amorphous Si3N4 surface with 4.3 NH2 and 4.3 NH groups per nm², as against an amorphous SiO2 surface with 4.1 OH groups per nm², initial uptake of tricarbonyl(trimethylenemethane)ruthenium after the inhibitor acetic acid (100 Pa; a full layer wherever it stays), precursor at 10 Pa by transition-state theory on rev-vdW-DF2//r2SCAN+rVV10 (no better than guessing on published processes) (remark: this method missed its lab check on sticking probabilities; first steps on ideal surfaces, not a film's selectivity; one patch of a glass that a learned potential made; the limits are for a further step that takes 1 s or no time; the reference surface relaxed to a lower form; the slab has a lower form; this approach missed its lab check on selectivity; uptake on Si3N4 is rough; uptake on SiO2 may be too high) -> lower bound on log10 of the Si3N4:SiO2 uptake-rate ratio at 150 °C -0.9, upper bound of the log10 uptake-rate ratio of Si3N4 to SiO2 at 150 °C 0.4